{"compound": "ordered In0.4Al0.6P0.2As0.8", "space_group": "I-4m2", "system": "pressurized to 2 GPa", "method": "PBEsol", "lowest optical phonon at the zone centre (negative if imaginary) [cm⁻¹]": 44.99}
{"compound": "chalcopyrite silver gallium selenide", "space_group": "I-42d", "system": "uniaxial [110] strain of +2.4%", "method": "LDA", "lowest optical phonon at the zone centre (negative if imaginary) [cm⁻¹]": 12.77}
{"compound": "InCu", "space_group": "P63/mmc", "method": "BEEF-vdW", "lowest optical phonon at the zone centre (negative if imaginary) [cm⁻¹]": 91.21}
{"compound": "Li2HgI4", "space_group": "I-42m", "system": "pressurized to 0.5 GPa", "method": "PBEsol+D3(BJ)", "lowest optical phonon at the zone centre (negative if imaginary) [cm⁻¹]": 33.82, "mean electronic relative permittivity": 5.045, "long-wavelength refractive index (mean over directions)": 2.246, "birefringence (extraordinary less ordinary index)": -0.103}
{"compound": "Rh2CuGa", "space_group": "Fm-3m", "method": "HSE06", "lowest optical phonon at the zone centre (negative if imaginary) [cm⁻¹]": 185.1}
{"compound": "GeSiC", "space_group": "P3m1", "system": "pressurized to 6 GPa", "method": "r²SCAN", "lowest optical phonon at the zone centre (negative if imaginary) [cm⁻¹]": 88.46}
{"compound": "Li2GaBO4", "space_group": "I-4", "method": "PBEsol", "lowest optical phonon at the zone centre (negative if imaginary) [cm⁻¹]": 251.3, "mean electronic relative permittivity": 3.187, "long-wavelength refractive index (mean over directions)": 1.785, "birefringence (extraordinary less ordinary index)": 0.049}
{"compound": "SrMgO2", "space_group": "P3121", "method": "r²SCAN", "lowest optical phonon at the zone centre (negative if imaginary) [cm⁻¹]": 63.75, "mean electronic relative permittivity": 3.128, "long-wavelength refractive index (mean over directions)": 1.769, "birefringence (extraordinary less ordinary index)": 0.010}
{"compound": "V3S5Se", "space_group": "P3m1", "method": "r²SCAN+D3(BJ)", "lowest optical phonon at the zone centre (negative if imaginary) [cm⁻¹]": 28.37}
{"compound": "Bi2Se2IBr", "space_group": "Pm", "method": "MACE-MPA-0+D3(BJ) (machine-learned potential)", "lowest optical phonon at the zone centre (negative if imaginary) [cm⁻¹]": 38.21}
{"compound": "Na3LuCl6", "space_group": "R3", "method": "HSE06", "lowest optical phonon at the zone centre (negative if imaginary) [cm⁻¹]": 74.72}
{"compound": "OsTeSe", "space_group": "Pmn21", "method": "PET-OMat-S (machine-learned potential)", "lowest optical phonon at the zone centre (negative if imaginary) [cm⁻¹]": 97.32, "mean lattice thermal conductivity at 300 K [W/(m K)]": 18.06, "mean lattice thermal conductivity at 300 K with a single isotope of each element [W/(m K)]": 19.10}
{"compound": "4H-zinc sulfide", "system": "uniaxial [11-20] strain of +1.2%", "experiment": "unstrained ZnS (phase not stated): thermal conductivity = 0.27 W/(cm K) (300 K, pulse method); unstrained ZnS (wurtzite, P63mc): thermal conductivity = 27 W/(m K) (in the basal plane); unstrained ZnS (zincblende, F-43m): thermal conductivity = 0.26 W/(cm K) (300 K)", "method": "PBEsol", "lowest optical phonon at the zone centre (negative if imaginary) [cm⁻¹]": 55.01, "mean lattice thermal conductivity at 300 K [W/(m K)]": 32.29, "lattice thermal conductivity across the c axis at 300 K [W/(m K)]": 32.59, "lattice thermal conductivity along the c axis at 300 K [W/(m K)]": 31.70, "mean lattice thermal conductivity at 300 K with a single isotope of each element [W/(m K)]": 36.05}
{"compound": "Mg2Cu3S4Te", "space_group": "R3m", "system": "+3% uniaxial strain along [0001], other dimensions held", "method": "PBEsol", "lowest optical phonon at the zone centre (negative if imaginary) [cm⁻¹]": 13.80}
{"compound": "ordered ZnS0.8Te0.2", "space_group": "R3m", "system": "pressurized to 3 GPa", "method": "PBEsol", "lowest optical phonon at the zone centre (negative if imaginary) [cm⁻¹]": 32.58}
{"compound": "ordered Si0.5Ge0.125Sn0.375", "space_group": "Cm", "system": "uniaxial [100] strain of -1%", "method": "PBEsol", "lowest optical phonon at the zone centre (negative if imaginary) [cm⁻¹]": 49.38}
{"compound": "ZrTaC", "space_group": "R3m", "system": "in the unit cell of TiTaC", "method": "SevenNet-l3i5 (machine-learned potential)", "lowest optical phonon at the zone centre (negative if imaginary) [cm⁻¹]": 153.7}
{"compound": "ordered ZnSiP0.5As1.5", "space_group": "C2", "system": "under biaxial strain of +1% in the (001) plane", "method": "PBEsol", "lowest optical phonon at the zone centre (negative if imaginary) [cm⁻¹]": 78.89}
{"compound": "In2GaN2As", "space_group": "P3m1", "system": "shear strain of +1.5% between the [1-100] and [11-20] directions", "method": "MACE-MPA-0 (machine-learned potential)", "lowest optical phonon at the zone centre (negative if imaginary) [cm⁻¹]": 56.19}
{"compound": "HgAlSI", "space_group": "P3m1", "method": "vdW-DF3-opt2", "lowest optical phonon at the zone centre (negative if imaginary) [cm⁻¹]": 20.35}
{"compound": "TiAgZnAl", "space_group": "Pmmm", "method": "r²SCAN", "lowest optical phonon at the zone centre (negative if imaginary) [cm⁻¹]": 108.4}
{"compound": "ordered InAs0.8Sb0.2", "space_group": "R3m", "system": "pressurized to 2 GPa", "method": "GAM", "lowest optical phonon at the zone centre (negative if imaginary) [cm⁻¹]": 28.49}
{"compound": "RbKAlF5", "space_group": "Pmmm", "system": "shear strain of +3% between the [010] and [100] directions", "method": "PBEsol", "lowest optical phonon at the zone centre (negative if imaginary) [cm⁻¹]": 70.75, "mean electronic relative permittivity": 1.911, "long-wavelength refractive index (mean over directions)": 1.383}
{"compound": "ordered Mg0.25Cd0.75O", "space_group": "P-43m", "method": "r²SCAN", "lowest optical phonon at the zone centre (negative if imaginary) [cm⁻¹]": 79.57}